Computed values

GaN(10-10) with all Ga on-top sites singly occupied by NH2 and all N on-top sites by H, band of the bend of NH bonded to Ga and Si (the lower in wavenumber of 2 such; one mode per cell) at the reacting site after the step N-H* + SiMe3(NMe2) → N-SiMe3* + HNMe2, 1.0 nm² supercell / DFT-PBEsol (remark: not checked against measurements; another conformer than in r2SCAN+rVV10; the product may have lower forms; rough, from few k-points) / infrared intensity per cell, sum of the two in-plane polarizations: 46 km/mol
F-covered AlN(0001) (3 F per 4 topmost Al), C atom (bonded to 3 H and N; C-N 1.52 Å) of intact adsorbed SiMe3(NMe2), coverage = 1.00/nm2 / r²SCAN+rVV10 (remark: the slab has an unscreened polarization field; a bond of the surface opens) / smallest bonded C–H distance: 1.08 Å / length of the longest carbon–hydrogen bond: 1.09 Å / height above the topmost non-hydrogen atom of the adsorbate-free surface: 1.2 Å
wet-etch step in which aqueous HF2⁻ and NH4⁺ together break the Ge-Si bond of the SiGe model Ge(SiH3)2(OH)-SiH3, extra explicit H2O: 3, etchant: 1 mol/L, preassociated, pathway: direct, no adduct / LC-ωPBE-D3(BJ)/SMD//B3LYP-D4 (remark: this method missed its lab check; no saddle was found, so a constrained structure stands in for it; in ωB97M-V/SMD it lies below a neighboring minimum, so is no barrier from that side) / free energy ΔG at 25 °C of the first activated complex, in which Ge-F forms as Ge-Si breaks, taking the separated reactants as zero: 170.8 kJ/mol
hexagonal La2O3 [P-3m1], Sr_La-V_O associate, most stable configuration of each charge state / DFT-HSE06 (remark: the supercell may bias an open shell's anisotropy; not checked against measurements) / rate of change of formation energy with (001) in-plane biaxial tensile strain at charge 0: -95 meV/% / minimum ∂E_form/∂ε over orientations, uniaxial tension along [100] with lateral relaxation, charge state 0: -26 meV/% / dE_f/dε for uniaxial stress ∥ [100] (ε > 0 in tension, q = 0, max. over orientations): -11 meV/%
Si–O bond scission of SiF2–O by HF together with the H3O⁺ cation in water, cyclic SiF2O(SiH2O) (cluster model for strained SiO2), associative route in 1 M pre-associated etchant with 3 extra explicit solvent waters / LC-ωPBE-D3(BJ)/SMD//B3LYP-D4 (remark: this method missed its lab check; in ωB97M-V/SMD it lies below a neighboring minimum, so is no barrier from that side) / Gibbs free energy of the first transition state (Si-F bond formation and H transfer) relative to the separated reactants at 25 °C: 37.6 kJ/mol / ΔG(separated reactants → TS2) for Si–O bond cleavage with transfer of hydrogen at 25 °C: -39.8 kJ/mol
reactant-side complex (gas-phase ligand exchange, SiF(CH3)3 + Al(CH3)3 → Si(CH3)4 + Al(CH3)2F), calculated as a singlet / ωB97X-D3(BJ) / silicon–fluorine distance for the bond that the reaction cleaves: 1.67 Å / Mayer bond order for the silicon–fluorine bond that undergoes cleavage in the reaction: 0.82 / aluminum–carbon distance for the bond that the reaction cleaves: 1.97 Å / Mayer bond order for the aluminum–carbon bond that undergoes cleavage in the reaction: 1.02 / Si–C distance (bond formed in the reaction): 3.76 Å / Si–C Mayer BO (bond made in the reaction): 0.00
single Zr adatom at a close-packed step of Nb(110) / transition-state theory on PBEsol (remark: the same calculation in r2SCAN+rVV10 missed its lab check on barriers) / per-path rate constant for hopping along the foot of the step at 25 °C: 2.1e+07 s⁻¹ / per-path rate constant for hopping along the foot of the step at 100 °C: 2.1e+08 s⁻¹ / per-path rate constant for hopping along the foot of the step at 250 °C: 2.9e+09 s⁻¹ / per-path rate constant for hopping along the foot of the step at 400 °C: 1.3e+10 s⁻¹
HCl-covered Ge(111):H (one H atop each top-layer Ge atom, 3.2 adsorbed HCl per nm²), reaction HCl(g) → HCl(surface, split or whole), surface unit cell of 1.25 nm² / rev-vdW-DF2//r²SCAN+rVV10 (remark: r2SCAN+rVV10 missed its lab check on metals; a rebuilt layer, which a real surface needn't reach) / average ΔE of reaction over the coverage range from zero to the present coverage: -0.25 eV / mean ΔE_rxn from 2.4 nm⁻² up to this coverage: -0.31 eV
single Os adatom on the Ir(100) surface / transition-state theory on RPBE with r²SCAN+rVV10's prefactor (remark: the same calculation in r2SCAN+rVV10 missed its lab check on barriers; the prefactor is assumed, and may be tenfold off) / exchange rate per path with a surface atom at 25 °C: 9500 s⁻¹ / exchange rate per path with a surface atom at 100 °C: 450000 s⁻¹ / exchange rate per path with a surface atom at 250 °C: 3.7e+07 s⁻¹ / exchange rate per path with a surface atom at 400 °C: 4.2e+08 s⁻¹
hydroxylated α-cristobalite SiO2(101) (single silanols, 4.9 OH/nm²), band of the scissor of CH2 bonded to C and O (one mode per cell) at the reacting site after the step O-H* + SiMe3(OEt) → O-SiMe2(OEt)* + CH4, 1.6 nm² supercell / rev-vdW-DF2 (remark: such values missed their lab check in r2SCAN+rVV10; the product may have lower forms) / harmonic vibrational wavenumber ν̃: 1459 1/cm
wurtzite AlN co-doped with In (16.7% of cation sites) and La (16.7% of cation sites), σ = 0, single SQS configuration, Al32In8La8N48 / DFT-r2SCAN (remark: not checked against measurements) / a-axis length: 3.318 Å / c-axis length: 5.313 Å
InGaZnO4 [P2/m], W_In-Zn_Ga associate, Ga and Zn ordered in rows, charge +1, spin 1/2, on the In site with 6 O at a mean 2.19 Å, about C1 symmetry, nucleus: Zn with 4 O at 1.96 to 2.04 Å, 3.61 Å from the atom with the most spin / PBEsol on HSE06 geometries (remark: the isotropic part lacks core polarization) / isotropic hyperfine coupling constant of ⁶⁷Zn: 3.72 MHz / Zn-67 anisotropic HFCC A_dip (A∥ = A_iso + 2A_dip): 0.29 MHz
Re [P63/mmc], vacancy-mediated Hf diffusion, on the Re sublattice, in a pair with one Re vacancy / PBEsol on r²SCAN geometries (remark: the same calculation in r2SCAN missed its lab check on differences between solutes) / intrinsic diffusion activation energy (equilibrium vacancies): 4.72 eV / extrinsic diffusion activation energy (fixed vacancy concentration): 1.22 eV
the reaction Ru(acac)2(CO)2* → Ru(CH3C(O)CC(CH3)O)(acac)(CO)2* + H* on Al-terminated RuAl(100), acac: acetylacetonate / optB88-vdW//rev-vdW-DF2 (remark: the same calculation in rev-vdW-DF2 missed its lab check; the barrier may be far too high, as the path may not begin at the reactant's lowest pose) / Ea from the adsorbed reactant: 1.50 eV
zinc-blende BP [F-43m], interstitial N, charge -1, no free-carrier scattering, 1e20 defects/cm³ / HSE06 (partly with r²SCAN force constants) + T-matrix and Boltzmann transport (remark: the same calculation in r2SCAN missed its lab check on dopants that give free carriers; may not be converged in the phonon mesh; from a small supercell, whose images affect the defect strongly; rough, as an atom is too loosely held to be harmonic) / lattice thermal conductivity at 300 K with a boundary scattering length of 20 nm: 29.4 W/m·K / lattice thermal conductivity at 300 K with a boundary scattering length of 100 nm: 72.7 W/m·K / lattice thermal conductivity at 300 K with a boundary scattering length of 1000 nm: 153 W/m·K
the gas-phase dissociative ionization e⁻ + SiCl2(NHtBu) → SiCl2⁺ + NHtBu + 2 e⁻ / CCSD(T)//ωB97X-D3(BJ) (remark: not checked against measurements) / thermodynamic threshold (T = 0 K): 12.18 eV
CHCHCCC adsorbed on the Co/Si termination of CoSi2(110) / rev-vdW-DF2 / shortest C–Co bond length between adsorbate and surface: 1.88 Å / shortest C–Si bond length between adsorbate and surface: 1.88 Å / longest C-C bond length in the adsorbate: 1.43 Å / adsorbate C–H bond length: 1.09 Å
an O vacancy with added S near the interface of amorphous ZrO2 on amorphous Al2O3, 0.1 Å into the amorphous Al2O3 from interface 1 / DFT-r2SCAN (remark: one site in one model; a metastable level in HSE06; the passivant doesn't stay bonded at the defect; the defect moves or rebonds away from this site; includes a wider rearrangement of the stack; an unsure charge correction; the same calculation in HSE06 missed its lab check) / ε(+6/+5) − E_VBM, a-ZrO2: 2.22 eV
reaction Rh(acac)(cod)* → Rh(cod)* + acac* on Rh(111) precovered with 5.7 CO per nm², 1.57 nm² cell, acac: acetylacetonate, cod: 1,5-cyclooctadiene / r²SCAN+rVV10//rev-vdW-DF2 (remark: the same calculation in rev-vdW-DF2 missed its lab check on clean surfaces' barriers; DFT didn't follow the whole path; the slab's lower magnetic state isn't used) / Ea from the adsorbed reactant: 0.59 eV / transition-state level on the energy profile, with the gas-phase reactant as zero: -3.16 eV
amorphous In-Zn oxide (In:Zn = 5:1), O atom (bonded to 3 In and 1 Zn; 2.90 Å from the defect) at interstitial H (charge +1; as a hydroxyl; nearest metals In at 2.6 Å, In at 2.6 Å, In at 2.6 Å, In at 2.8 Å and Zn at 2.8 Å) / DFT-r2SCAN (remark: not checked against measurements; a learned potential made the glass; includes a lasting rearrangement of the glass; without the cell's charged background, about 0.2 eV higher per unit of positive charge; with the core hole its sign may differ) / initial-state O 1s binding energy relative to the average for oxygen in the defect-free film: 0.28 eV / initial-state O 1s core-level binding energy shift relative to the same atom in the defect-free structure: 0.13 eV
Co_3 on TiN(111) capped by a full O layer in the would-be N positions, one third of it H-covered, lowest-energy 2D structure, lying flat / r²SCAN+rVV10 (remark: an idealized termination) / minimum Co–Co distance within the cluster: 2.16 Å / min. distance to a surface oxygen atom: 1.89 Å / net Bader charge of the cluster: 0.92 e / net spin magnetization of the cluster by Hirshfeld partitioning: 6.2 μB / E_adh, frozen free-cluster reference (positive = bound): 2.85 eV
monoclinic ZrO2, Mg_Zr-Si_Zr associate, charge -1, spin 1/2, about C1 symmetry, nucleus: Mg with 7 O at 2.04 to 2.42 Å, part of the defect, 4.79 Å from the atom with the most spin / DFT-HSE06 (remark: this charge is never the stable one; the isotropic part lacks core polarization) / smallest-magnitude principal value of the ²⁵Mg hyperfine tensor: 0.01 MHz / ²⁵Mg A-tensor eigenvalue ranked second by absolute value: 0.01 MHz / largest-magnitude principal value of the ²⁵Mg hyperfine tensor: -0.23 MHz
monatomic tungsten adsorbed on the Si-terminated (112) facet of tetragonal-phase WSi2 after adsorption of 14.5 fluorine atoms per square nanometer, 1.24 nm² surface supercell / rev-vdW-DF2 (remark: the surface itself rearranges; the layer rearranges into a lower form than its reference; an adsorbed state may be short-lived; the layer has a lower arrangement that the search missed; may include a further rebuilding of the surface) / net charge of the adsorbed species by Bader analysis: 0.81 e / work function shift upon adsorption: -0.18 eV / highest unscaled harmonic adsorbate frequency ω_max: 196 1/cm
ScF3(100) surface at a six-coordinate site, ligand transfer F* + SiCl2(CH3)2 → Cl* + SiFCl(CH3)2, which hands Cl to a top Sc atom (originally bonded to 6 F), surface unit cell of 1.62 nm² / RPBE//r²SCAN+rVV10 (remark: r2SCAN+rVV10 missed its lab check on barriers; a lower path may exist; other bonds change too; the barrier may be largely the molecule's release from another site; the saddle covers only part of the step) / reaction barrier with respect to the adsorbed reactant: 0.61 eV / transition-state energy relative to the separated reactants: 0.67 eV / reverse barrier height referenced to the adsorbed products: 0.67 eV
the gas-phase insertion W(CH3)6 + SiCl2 → W(SiCl2CH3)(CH3)5 / transition-state theory with Eckart tunneling on PBE0-D3(BJ)//ωB97X-D3(BJ) (ωB97X-V for some structures) (remark: the same calculation in ωB97M-V missed its lab check on rates; overstated, as the saddle lies below the reactants; may be far slower at low pressure) / log10 k at 100 °C (high-pressure limit, k in cm³ molecule⁻¹ s⁻¹): -13.7 / log10 k at 200 °C (high-pressure limit, k in cm³ molecule⁻¹ s⁻¹): -14.0 / log10 k at 300 °C (high-pressure limit, k in cm³ molecule⁻¹ s⁻¹): -14.2 / log10 k at 400 °C (high-pressure limit, k in cm³ molecule⁻¹ s⁻¹): -14.4
regular O atom (as a self-trapping site) near the interface of amorphous Al2O3 on amorphous InGaZn4O7, site in the amorphous InGaZn4O7 film, 5.6 Å off interface 1, bonds to 1 indium and 2 zinc / HISS (remark: one site in one model; shallow levels aren't counted) / energetically favored charge state with the Fermi level at the top of the valence band of amorphous InGaZn4O7: 1 e / charge state of lowest formation energy at the conduction band minimum of amorphous InGaZn4O7: 0.00 e
a-Zr2Al2O7, reaction Zr-O + H2 → Zr-H + H-O of one molecule with one Zr-O bond, one reaction site selected for a low transition state, bond length 2.12 Å, 6 O on the attacked Zr, 2 Al and 1 Zr on the leaving O, angles to that bond at O of 108° and 130° / r²SCAN+rVV10 (remark: this method missed its lab check on reaction energies; a learned potential made the glass; other bonds change too; the search is unsure in glasses with a metal; the attacked bond doesn't fully break) / Gibbs energy of reaction ΔrG (25 °C, all partial pressures 1 bar): 1.63 eV / Gibbs energy of reaction ΔrG (400 °C, all partial pressures 1 bar): 2.14 eV / Gibbs energy of reaction ΔrG (900 °C, all partial pressures 1 bar): 2.82 eV
AlN with dual cation substitution by Mg (16.7%) and Hf (16.7%) in the layered-hexagonal (h-BN-type) phase, layers held planar, -1% biaxial strain relative to the wurtzite phase's (0001) plane, one Al32Mg8Hf8N48 SQS cell / r²SCAN+rVV10 (remark: not checked against measurements) / relative energy (wurtzite film = 0): 324.0 meV per formula unit
MgZnO2 (Pmc21) with 12.5% of the Mg sites occupied by Nb (2.6×10²¹ cm⁻³), ordered alloy supercell, periodic charge-neutral doping, pristine r2SCAN lattice constants, SOC not included / LAK on r²SCAN geometries (remark: not checked against measurements) / electron Fermi energy (EF − Ec) from the unperturbed host band structure at the same carrier concentration: 1.553 eV / N(EF) of the undoped host with rigid bands filled to the same electron concentration: 3.4e+21 per eV per cm³
amorphous In-Ga-Zn oxide (In:Ga:Zn = 2:1:3), O atom (bonded to 4 Zn; 2.43 Å from the defect) at an O vacancy holding two H (charge 0; as two H on metals; the missing O was bonded to 2 In and 2 Zn; nearest metals In at 2.2 Å, In at 2.2 Å, Zn at 2.4 Å, Zn at 3.1 Å and Zn at 3.1 Å) / DFT-r2SCAN (remark: such values missed their lab check; a learned potential made the glass) / ¹⁷O C_Q: 2.70 MHz / quadrupole asymmetry parameter η: 0.17
lone Pt adatom on biaxially stretched graphene (3% tensile strain) / DFT-PBEsol (remark: the same calculation in r2SCAN+rVV10 missed its lab check on metal adatoms) / adatom binding energy relative to the free atom (negative = bound): -2.352 eV
Au(111) clean surface, reaction N2H4 → NHNH2* + H* (dissociative adsorption), surface cell area 1.16 nm² / transition-state theory on r²SCAN+rVV10 (remark: this method missed its lab check on barriers) / common logarithm of the barrier-crossing frequency per free site, in s⁻¹, from the gas at 1 Torr and 200 °C: -4.4 / common logarithm of the barrier-crossing frequency per free site, in s⁻¹, from the gas at 1 Torr and 300 °C: -3.1 / common logarithm of the barrier-crossing frequency per free site, in s⁻¹, from the gas at 1 Torr and 400 °C: -2.1 / log10 of the rate constant in s⁻¹ from the adsorbed state at 100 °C: -6.6 / log10 of the rate constant in s⁻¹ from the adsorbed state at 200 °C: -2.4 / log10 of the rate constant in s⁻¹ from the adsorbed state at 300 °C: 0.4